{"formula": "the gas-phase reaction SiMe2(OH)2 → SiMe2(OH) + OH", "xc": "ωB97M-V//PBE0-D3(BJ)", "remark": "not checked against measurements", "bond dissociation enthalpy at 298 K [kJ/mol]": 565.3, "Gibbs energy of reaction at 298 K and 1 bar [kJ/mol]": 515, "Gibbs energy of reaction at 500 K and 1 bar [kJ/mol]": 481, "Gibbs energy of reaction at 700 K and 1 bar [kJ/mol]": 447}
{"formula": "gas-phase dissociation ZnEt(NiPr2) → Zn(NiPr2) + C2H5", "xc": "B2GP-PLYP-D3(BJ)//ωB97X-D3(BJ)", "remark": "not checked against measurements", "bond dissociation energy at 0 K [eV]": 2.96}
{"formula": "amorphous SiO2 with 4.1 OH per nm²", "case": "band of the O-H stretch of hydrogen-bonded OH bonded to Si (the highest in wavenumber of 3 such; one mode per cell) at the reacting site before the step O-H* + SiMe3Cl → O-SiMe3* + HCl, 1.5 nm² cell", "xc": "r²SCAN+rVV10", "remark": "such values missed their lab check in r2SCAN+rVV10; one small patch, and a learned potential made the glass; rough for a hydrogen-bonded group", "anharmonic wavenumber (Morse estimate) [cm-1]": 3467}
{"formula": "aqueous conversion of [Sb(NH2OH)(OH)3] (seesaw, singlet, ligand bound by 1 amine N, protonated at O on N) to [Sb(NH2O)(OH)2] (trigonal pyramidal, singlet, ligand bound by 1 O on N)", "case": "balanced by liquid water; ligand, in any protonation state: hydroxylamine", "xc": "LC-ωPBE-D3(BJ)/SMD//B3LYP-D4 with no outer waters", "remark": "not checked against measurements", "standard Gibbs energy change at 25 °C [kJ/mol]": -0.5}
{"formula": "PF3 adspecies on the Si-terminated (011) surface of IrSi (cell axes b < a < c)", "xc": "detailed balance with unit sticking on rev-vdW-DF2", "remark": "this method missed its lab check on binding energies", "log10 of the desorption rate constant in s⁻¹ (200 °C)": 3.7, "log10 of the desorption rate constant in s⁻¹ (300 °C)": 5.9, "log10 of the desorption rate constant in s⁻¹ (400 °C)": 7.5}
{"formula": "the aqueous cleavage of the Ge-H bond of GeF3-H by HF", "case": "3 further explicit waters, etchant at 1 mol/L, an alternative to the lowest path found, associative path", "xc": "PBE0-D3(BJ)/SMD//B3LYP-D4", "remark": "this method missed its lab check; rough, as a constrained structure stands in for a saddle; ωB97M-V's barriers for Ge and SiGe are far above those from measured etch rates", "Gibbs energy barrier at 25 °C (largest rise from the reactants or any minimum reached first) [kJ/mol]": 92.8}
{"formula": "ferroelectric NbLiO3", "case": "substitutional C on the O site", "xc": "r²SCAN with HSE06 band edges", "remark": "such peaks were too low in GaN", "emission peak if radiative (hole capture at charge -2) [eV]": 2.11}
{"formula": "antiphase boundary on (1 0 0) with displacement vector 1/3[0 0 1] in C11b MoSi2", "xc": "LAK + Landauer transport", "remark": "the same calculation in r2SCAN missed its lab check on pure metals' clean boundaries; sensitive to the cell, as the crystal has few channels", "specific resistance [fΩ m²]": 10.9, "mean electron reflection probability [%]": 52.2, "Landauer conductance per area [×10¹⁵ S/m²]": 0.04769}
{"formula": "α-Si3N4", "sg": "P31c", "case": "Be on Si's site, on the 6c site with 4 N neighbours at a mean 1.73 Å, with the pure elements as reservoirs", "xc": "rev-vdW-DF2 with HSE06 band edges", "remark": "not checked against measurements", "formation energy with Fermi level in mid gap [eV]": 0.41, "most stable charge with Fermi level in mid gap [e]": -2}
{"formula": "zinc-blende AlP", "sg": "F-43m", "case": "substitutional Ni on the Al site", "xc": "r²SCAN with HSE06 band edges", "remark": "less sure for a partly filled d or f shell; this method missed its lab check", "transition level above valence band (0/-1) [eV]": 1.15, "transition level below conduction band (0/-1) [eV]": 1.14}
{"formula": "CH2NH adsorbed on Al-terminated γ-TiAl(110)", "xc": "rev-vdW-DF2", "remark": "this method missed its lab check", "adsorption energy (negative if bound) [eV]": -1.64, "formation energy (against CH4(g), NH3(g) and H2(g)) [eV]": 0.77}
{"formula": "free-standing α-Ga2O3(0001) slab (corundum, R-3c) with 6 cation layers", "case": "indices defined for lattice constants 5.0, 5.0, 13.4 Å, nothing adsorbed", "xc": "r²SCAN+rVV10", "remark": "the same calculation in HSE06 missed its lab check; the k-mesh can miss a band edge", "ionisation energy (from the bulk band edge, mean of both faces) [eV]": 7.24}
{"formula": "low-density non-crystalline InGaZnO4 (mass density 4.75 g/cm³)", "case": "O atom (bonded to 2 In and 1 Ga at 1.85 to 2.16 Å), defect-free quenched configuration #7", "xc": "HSE06 on r²SCAN geometries", "remark": "such values missed their lab check; a learned potential made the glass", "quadrupole coupling C_Q of ¹⁷O [MHz]": 5.50}
{"formula": "self-trapped holes (a peroxide at charge +2) in amorphous In-Ga oxide (In:Ga = 1:5)", "case": "on atoms within a few Å of an O site at the top of the valence band, originally bonded to Ga at 1.82 Å, Ga at 2.07 Å, In at 2.08 Å, Fermi level at the conduction band minimum, against the perfect film", "xc": "r2SCAN meta-GGA", "remark": "a learned potential made the glass; not checked against measurements, and a related check on crystals missed; one site in one model; the holes would rather be in the valence band", "formation energy (charge +2) [eV]": 4.23}
{"formula": "near-interface oxygen vacancy in a-SiO2/a-InGaZnO4", "case": "at a depth of 3.1 Å in amorphous InGaZnO4 from interface 2, with 1 Ga, 1 In and 1 Zn nearest neighbors", "xc": "TASK", "remark": "one site in one model; shallow levels aren't counted; a lower structure may be missing", "stable charge with the Fermi level at the VBM of amorphous InGaZnO4 [e]": 2, "stable charge with the Fermi level at the CBM of amorphous InGaZnO4 [e]": 0.00}
{"formula": "polar orthorhombic (Pca21) Hf0.5Zr0.5O2 with Ti on 6.25% of the cation sites", "case": "(001) film, -3% biaxial strain, Hf15Zr15Ti2O64 SQS cell, single domain, axis 1 = long axis, axis 3 ∥ P (fluorite reference)", "xc": "r²SCAN+rVV10", "remark": "functionals disagree widely", "clamped-ion piezoelectric constant e33 [C/m²]": 0.70, "internal-strain part of the piezoelectric constant e33 [C/m²]": -1.13}
{"formula": "solid Cu(C13H25N2)(C8H18Si2) (C13H25N2 has SMILES CC(=CC(C)=NCC(C)C)[N-]CC(C)C, C8H18Si2 has SMILES C[Si](C)(C)C#C[Si](C)(C)C)", "case": "molecular solid crystallizing in P-1, primitive cell containing 2 formula units", "xc": "r²SCAN+rVV10//rev-vdW-DF2", "remark": "the same calculation in rev-vdW-DF2 missed its lab check on differences between like compounds", "static sublimation energy (no vibrations) [kJ/mol]": 146.0, "sublimation enthalpy at 298 K [kJ/mol]": 142.3}
{"formula": "a-InGaZnO (In:Ga:Zn = 1:2:1)", "case": "O atom (bonded to 1 In and 2 Ga at 1.85 to 2.23 Å) (the higher in coupling of 2 such), defect-free quenched configuration #1", "xc": "HSE06 on r²SCAN geometries", "remark": "such values missed their lab check; a learned potential made the glass", "quadrupole coupling C_Q of ¹⁷O [MHz]": 5.06}
{"formula": "periclase (MgO)", "case": "substitutional Li on the Mg site", "xc": "DD-RSH-CAM", "remark": "a lower state may be missing; a further charge may be stable; this method missed its lab check", "lowest stable charge [e]": -1}
{"formula": "regular C-C bond with added O near the interface of SiO2 on the polar faces of 4H-SiC (model 4)", "case": "1.1 Å from the SiO2/4H-SiC(0001) Si-face interface (interface 1), on the 4H-SiC side", "xc": "HSE06 hybrid DFT", "remark": "one site in one model; shallow levels aren't counted; the passivant doesn't stay bonded at the defect; the defect moves or rebonds away from this site; includes a wider rearrangement of the stack", "stable charge with the Fermi level at the VBM of 4H-SiC [e]": 2, "stable charge with the Fermi level at the CBM of 4H-SiC [e]": 0.00}
{"formula": "loss of a neutral Zn atom on electron ionization of gaseous Zn(SiH3) to leave SiH3⁺ and 2 free electrons", "xc": "r²SCAN-D4//ωB97X-D3(BJ)", "remark": "not checked against measurements", "thermochemical threshold energy at 0 K [eV]": 9.03}
{"formula": "the reaction CH3C(C)CHC(CH)CH3* → CH3C(C)CHC(C)CH3* + H* on Ru(0001)", "xc": "rev-vdW-DF2", "remark": "not checked against measurements", "reaction energy (each species adsorbed separately) [eV]": -0.40}
{"formula": "gaseous GaMe3(CO)⁺", "case": "doublet, cation of: carbonyltrimethylgallium", "xc": "ωB97X-D3(BJ)", "shortest Ga-C distance (center to ligand) [Å]": 1.932, "longest Ga-C distance (center to ligand) [Å]": 2.427, "smallest C-Ga-C angle [degrees]": 92, "largest C-Ga-C angle [degrees]": 152}
{"formula": "bare Au(111)", "case": "reaction SiMe3(NMe2) → SiMe3* + NMe2* (dissociative adsorption), 1.16 nm² cell", "xc": "r²SCAN+rVV10", "Si-N distance at the transition state (a bond that the reaction breaks) [Å]": 2.52, "lower bound on the transition state's imaginary frequency [cm-1]": 119}
{"formula": "zinc-blende InP", "case": "substitutional Bi on the P site, charge-neutral", "xc": "PBEsol (partly with r²SCAN force constants) + T-matrix and Boltzmann transport", "remark": "the same calculation in r2SCAN missed its lab check", "threshold defect concentration (lowering the lattice thermal conductivity at 300 K by 10%) [cm⁻³]": 1.3e+18, "threshold defect concentration (lowering the lattice thermal conductivity at 300 K by 50%) [cm⁻³]": 3.8e+19}
{"formula": "vacuum-separated Hf0.5Zr0.5O2 (110) slab containing 8 cation planes and constructed from the tetragonal structure (space group P42/nmc)", "case": "indices defined for lattice constants 3.6, 3.6, 5.2 Å, hafnium and zirconium occupying alternate planes, nothing adsorbed", "xc": "one-shot HSE06 on r²SCAN+rVV10 orbitals and geometries", "remark": "not checked against measurements; it may have no barrier to the lower form; only metastable", "surface energy (mean of both faces) [J/m²]": 1.63, "energy relative to the bulk monoclinic (P21/c) phase [meV per cation]": 458.6}
{"formula": "V_O with added H near the a-Al2O3/a-InGaZn4O7 interface", "case": "depth in a-InGaZn4O7 = 1.0 Å, relative to interface 1", "xc": "r2SCAN meta-GGA", "remark": "one site in one model; the passivant doesn't stay bonded at the defect; its depth differs with its charge; this method missed its lab check", "O-H bond length (charge state +3) [Å]": 1.034, "harmonic O-H stretch wavenumber (charge state +3) [cm-1]": 2392, "anharmonic O-H stretch wavenumber (charge state +3) [cm-1]": 1821, "harmonic O-D stretch wavenumber (charge state +3) [cm-1]": 1741, "anharmonic O-D stretch wavenumber (charge state +3) [cm-1]": 1418}
{"formula": "CdPd2Ca2", "sg": "Immm", "case": "r²SCAN geometry, a < b < c setting", "xc": "PBEsol + Boltzmann transport with a constant mean free path", "remark": "not checked against measurements", "transverse orbital magnetoresistance Δρ/ρ (averaged over three axes, with field times mean free path at 100 T nm) [%]": 1.3, "transverse orbital magnetoresistance Δρ/ρ (averaged over three axes, with field times mean free path at 1000 T nm) [%]": 32, "longitudinal orbital magnetoresistance Δρ/ρ (averaged over three axes, with field times mean free path at 100 T nm) [%]": 0.67, "longitudinal orbital magnetoresistance Δρ/ρ (averaged over three axes, with field times mean free path at 1000 T nm) [%]": 13}
{"formula": "Ti3SiC2", "sg": "P63/mmc", "case": "Cu on Ti's site, the lowest of the inequivalent sites", "xc": "optB86b-vdW on r²SCAN geometries", "remark": "not checked against measurements", "solution energy (against bulk Cu and bulk Ti) [eV]": 3.75}
{"formula": "t-phase (P42/nmc) Hf0.5Zr0.5O2(100) capacitor with shorted top and bottom Mo(110) electrodes", "case": "8 cation planes thick, ordered alloy, clamped to the polar phase's lattice, pseudocubic indices, fourfold axis in the plane along the polar phase's long axis, bcc Mo strained to fit the film, abrupt single-domain model", "xc": "r²SCAN+rVV10", "remark": "the same calculation in HSE06 missed its lab check", "electron barrier (mean of both interfaces) [eV]": 1.15, "hole barrier (mean of both interfaces) [eV]": 3.65}
{"formula": "the reaction cyclo[C(CH2CH3)(O)CCCHCH]* → CH3CH2C(C)(O)CHCHC* on Rh(211)", "xc": "harmonic transition-state theory on RPBE//rev-vdW-DF2", "log10 of the forward rate constant in s⁻¹ (200 °C)": 7.1, "log10 of the forward rate constant in s⁻¹ (300 °C)": 8.2, "log10 of the forward rate constant in s⁻¹ (400 °C)": 8.9, "log10 of the backward rate constant in s⁻¹ (300 °C)": 3.0}
{"formula": "pseudomorphic Zr/ZrN(100) with a clean substrate surface", "xc": "r²SCAN+rVV10", "biaxial misfit strain (positive if stretched) (against fcc (100) at the same volume per atom) [%]": 1.0}